Calculated properties

r2SCAN+rVV10 with HSE06 band edges run on Pm-3m LaAlO3(100)/I4/mmm SrO2(001) heterojunction finished: valence band lineup (LaAlO3 measured from SrO2) = -0.61 eV, conduction band lineup (LaAlO3 measured from SrO2) = -0.45 eV
DFT-r2SCAN run on Li on α-Ga2O3(0001) finished: interface energy = -6.93 J/m2
DFT-r2SCAN run on Pt3Ni on amorphous Al2O3 (remark: a learned potential made the glass; this method failed a lab check: effective work function on HfO₂) finished: effective work function of the metal on the dielectric = 5.108 eV
dielectric-dependent PBE0 run on amorphous La0.7Be0.3O0.82N0.35 in contact with GaSb (remark: a learned potential made the glass; this method failed its lab check) finished: computed Eg (insulator) = 3.418 eV
r2SCAN with HSE06 band edges run on interface between crystalline Mo and amorphous HfSiO4, interfacial oxygen 4.5 nm⁻² (remark: a learned potential made the glass; doubtful) finished: hole barrier height = 4.169 eV
r2SCAN+rVV10 run on I4/mmm Sr4P2O(001) covered by Im-3m Cr(100) (remark: this method failed a lab check: work of separation) finished: W_sep = 0.90 J/m2
r2SCAN+rVV10 run on P63mc CdS(10-10) on Pnma Mg2SiO4(100) finished: W_sep = 0.72 J/m2, shortest interatomic distance across the interface = 2.20 angstrom, dipole-induced potential shift at the interface = 1.34 eV
DFT-r2SCAN run on Ta2Si on 3C-SiC(110) finished: interface energy = 2.79 J/m2